Crystal & Space group & Case & Functional & Result \\
\hline
zinc molybdenum oxide (ZnMoO4) & P2/c, no. 13 & - & HSE06 & lowest optical phonon at the zone centre (negative if imaginary) 81.07 cm⁻¹ \\
In3Bi2 & P-3m1, no. 164 & - & MACE-MPA-0 (machine-learned potential) & lowest optical phonon at the zone centre (negative if imaginary) 33.15 cm⁻¹ \\
SbSeCl & P2_1/m, no. 11 & - & rVV10 & lowest optical phonon at the zone centre (negative if imaginary) 49.92 cm⁻¹ \\
Ge6SiC & P3m1, no. 156 & -0.75% (0001) biaxial strain & PET-OMAD-S (machine-learned potential) & lowest optical phonon at the zone centre (negative if imaginary) 47.75 cm⁻¹ \\
ZrPb2S5Se & P3m1, no. 156 & same cell size and shape as ZrSn2S5Se & rVV10 & lowest optical phonon at the zone centre (negative if imaginary) 17.40 cm⁻¹ \\
Ni2B & I4/mcm & at 1.5 GPa & PET-MAD-S 1.6 (machine-learned potential) & lowest optical phonon at the zone centre (negative if imaginary) 131.2 cm⁻¹ \\
CdPd5As & P4/mmm, no. 123 & - & PET-OMat-S (machine-learned potential) & lowest optical phonon at the zone centre (negative if imaginary) 80.50 cm⁻¹ \\
K2PbHfTe4 & P2/m & - & PET-OMAD-S (machine-learned potential) & lowest optical phonon at the zone centre (negative if imaginary) 32.66 cm⁻¹ \\
ordered Ta5Mo0.5W0.5 & C2/m, no. 12 & -1.5% (001) biaxial strain & PBEsol & lowest optical phonon at the zone centre (negative if imaginary) 78.12 cm⁻¹ \\
MgCu2Ga & P4/mmm, no. 123 & sheared by +2.4% between the [100] and [001] axes & HISS & lowest optical phonon at the zone centre (negative if imaginary) 82.93 cm⁻¹ \\
Zr4GaC2P & P-6m2, no. 187 & - & PBEsol & lowest optical phonon at the zone centre (negative if imaginary) 89.98 cm⁻¹ \\
CdI2-type silicon(IV) sulfide & P-3m1, no. 164 & uniaxially strained by +0.5% along [11-20] & rVV10 & lowest optical phonon at the zone centre (negative if imaginary) 220.7 cm⁻¹ \\
Cs4BeAs2 & R-3m, no. 166 & - & PET-OMat-S (machine-learned potential) & lowest optical phonon at the zone centre (negative if imaginary) 32.43 cm⁻¹ \\
TlGaSSe & P6_3mc, no. 186 & (0001) in-plane biaxial strain of +3.6%, no out-of-plane cell relaxation & PET-MAD-S 1.6+D3(BJ) (machine-learned potential) & lowest optical phonon at the zone centre (negative if imaginary) 16.05 cm⁻¹ \\
palmierite-type Ba3P2O8 & - & - & r2SCAN & lowest optical phonon at the zone centre (negative if imaginary) 66.84 cm⁻¹; mean lattice thermal conductivity at 300 K 2.005 W/(m K); lattice thermal conductivity across the c axis at 300 K 1.816 W/(m K); lattice thermal conductivity along the c axis at 300 K 2.384 W/(m K); mean lattice thermal conductivity at 300 K with a single isotope of each element 2.011 W/(m K) \\
Ba2Y2O5 & C2/m & -4.5% uniaxial strain along [100] & r2SCAN & lowest optical phonon at the zone centre (negative if imaginary) 86.67 cm⁻¹; mean electronic relative permittivity 3.952; long-wavelength refractive index (mean over directions) 1.988 \\
trigonal BaSi2 & P-3m1 & - & PBEsol & lowest optical phonon at the zone centre (negative if imaginary) 144.3 cm⁻¹ \\
ordered Ta0.5Nb2.5In & I4/mmm, no. 139 & - & r2SCAN & lowest optical phonon at the zone centre (negative if imaginary) 86.42 cm⁻¹ \\
In7P2As3Sb2 & R3m, no. 160 & uniaxially strained by -0.75% along [1-100] & r2SCAN & lowest optical phonon at the zone centre (negative if imaginary) 23.33 cm⁻¹ \\
BaLaPd2Sb2 & P-3m1, no. 164 & - & r2SCAN & lowest optical phonon at the zone centre (negative if imaginary) 50.25 cm⁻¹ \\
elemental tin (Sn) & Cmcm, no. 63 & - & PET-OMAD-S (machine-learned potential) & lowest optical phonon at the zone centre (negative if imaginary) 15.74 cm⁻¹ \\
SrInP & P3m1, no. 156 & - & PET-OMAD-S (machine-learned potential) & lowest optical phonon at the zone centre (negative if imaginary) 106.3 cm⁻¹ \\
CdHgSeTe & Pm & -0.8% uniaxial strain along [001] & r2SCAN & lowest optical phonon at the zone centre (negative if imaginary) 16.71 cm⁻¹ \\
manganese hexafluorozirconate (MnZrF6) & Fm-3m, no. 225 & same cell size and shape as MnTiF6 & AM05 & lowest optical phonon at the zone centre (negative if imaginary) -123.6 cm⁻¹ \\
normal spinel magnesium orthostannate & Fd-3m, no. 227 & - & PBEsol & lowest optical phonon at the zone centre (negative if imaginary) 145.5 cm⁻¹; mean lattice thermal conductivity at 300 K 25.74 W/(m K); mean lattice thermal conductivity at 300 K with a single isotope of each element 26.89 W/(m K) \\
BaMgZrSe4 & P4/nbm, no. 125 & +1.6% (001) biaxial strain & PET-OMat-S (machine-learned potential) & lowest optical phonon at the zone centre (negative if imaginary) 35.71 cm⁻¹ \\
VNIBr3 & P-1, no. 2 & same cell size and shape as VNICl3 & PET-MAD-S 1.6+D3(BJ) (machine-learned potential) & lowest optical phonon at the zone centre (negative if imaginary) 45.53 cm⁻¹ \\
Sn2S3Se & P-1 & -0.8% biaxial strain in the (100) plane & rVV10 & lowest optical phonon at the zone centre (negative if imaginary) 59.51 cm⁻¹ \\
Zr2Se & P-3m1, no. 164 & - & LDA & lowest optical phonon at the zone centre (negative if imaginary) 132.4 cm⁻¹ \\
CaLaRhPt & Amm2 & on the lattice of CaLaRhNi & MACE-MPA-0 (machine-learned potential) & lowest optical phonon at the zone centre (negative if imaginary) 59.92 cm⁻¹ \\
ordered Hg0.2Zn0.8Te & R3m, no. 160 & uniaxially strained by +3% along [1-100] & r2SCAN & lowest optical phonon at the zone centre (negative if imaginary) 20.70 cm⁻¹ \\
Ta2RuAl3 & R-3m, no. 166 & - & PBEsol & lowest optical phonon at the zone centre (negative if imaginary) 85.37 cm⁻¹; resistivity from phonons at 300 K (in the basal plane) 45.88 μΩ cm; resistivity from phonons at 300 K (along c) 61.08 μΩ cm; electron-phonon coupling constant λ 0.707; electrons' mean free path at 300 K 2.837 nm \\